Simulation summary

r2SCAN run on indium zinc oxide (amorphous, 1 In per 2 Zn), Zn atom (bonded to 4 O; 2.65 Å from the defect) at interstitial H (charge -1; as a hydroxyl; nearest metals Zn at 2.2 Å, Zn at 2.4 Å, Zn at 2.5 Å, Zn at 2.5 Å and Zn at 2.6 Å) (remark: not checked against measurements; a learned potential made the glass; it may ionize in a larger cell; metals trap two of the electrons, and in HSE06 such forms are almost never as stable as charge +1; includes a lasting rearrangement of the glass; without the cell's charged background, about 0.2 eV higher per unit of positive charge; with the core hole its sign may differ) finished: initial-state zinc 1s core-electron binding energy minus its mean value in the film without defects = 0.05 eV, initial-state ΔBE(Zn 1s) vs. the same atom without the defect = 0.30 eV
r2SCAN run on gallium zinc oxide (amorphous, 1 Ga per 2 Zn), Zn atom (bonded to 4 O; 3.72 Å from the defect) at an O vacancy (charge +2; the missing O was bonded to 4 Zn; nearest metals Zn at 2.2 Å, Zn at 2.6 Å, Zn at 2.8 Å, Ga at 3.1 Å and Zn at 3.3 Å) (remark: not checked against measurements; a learned potential made the glass; includes a lasting rearrangement of the glass; without the cell's charged background, about 0.2 eV higher per unit of positive charge; with the core hole its sign may differ) finished: initial-state zinc 1s core-electron binding energy minus its mean value in the film without defects = -0.06 eV, initial-state ΔBE(Zn 1s) vs. the same atom without the defect = 0.01 eV
r2SCAN run on amorphous In-Zn oxide (In:Zn = 1:5), Zn atom (bonded to 4 O; 3.82 Å from the defect) at interstitial H (charge -1; as a hydroxyl; nearest metals Zn at 2.2 Å, Zn at 2.3 Å, Zn at 2.4 Å, Zn at 2.4 Å and Zn at 2.5 Å) (remark: not checked against measurements; a learned potential made the glass; metals trap two of the electrons, and in HSE06 such forms are almost never as stable as charge +1; includes a lasting rearrangement of the glass; without the cell's charged background, about 0.2 eV higher per unit of positive charge; with the core hole its sign may differ) finished: initial-state zinc 1s core-electron binding energy minus its mean value in the film without defects = -0.06 eV, initial-state ΔBE(Zn 1s) vs. the same atom without the defect = -0.18 eV
r2SCAN run on gallium zinc oxide (amorphous, 1 Ga per 1 Zn), Zn atom (bonded to 5 O; 2.01 Å from the defect) at an O vacancy (charge +2; the missing O was bonded to 2 Ga and 1 Zn; nearest metals Zn at 2.0 Å, Ga at 2.2 Å, Ga at 2.9 Å, Zn at 3.3 Å and Ga at 3.5 Å) (remark: not checked against measurements; a learned potential made the glass; without the cell's charged background, about 0.2 eV higher per unit of positive charge; with the core hole its sign may differ) finished: initial-state zinc 1s core-electron binding energy minus its mean value in the film without defects = 0.09 eV, initial-state ΔBE(Zn 1s) vs. the same atom without the defect = 0.08 eV
r2SCAN run on gallium zinc oxide (amorphous, 1 Ga per 5 Zn), Zn atom (with a share of the trapped electrons; neighbours O at 1.92 and 2.15 Å; nearest metal Zn at 2.45 Å; 2.73 Å from the defect) at interstitial H (charge -1; as a hydroxyl; nearest metals Ga at 2.4 Å, Zn at 2.6 Å, Zn at 2.7 Å, Zn at 2.8 Å and Zn at 2.8 Å) (remark: not checked against measurements; a learned potential made the glass; metals trap two of the electrons, and in HSE06 such forms are almost never as stable as charge +1; includes a lasting rearrangement of the glass; without the cell's charged background, about 0.2 eV higher per unit of positive charge; with the core hole its sign may differ) finished: initial-state zinc 1s core-electron binding energy minus its mean value in the film without defects = 0.82 eV, initial-state ΔBE(Zn 1s) vs. the same atom without the defect = 0.54 eV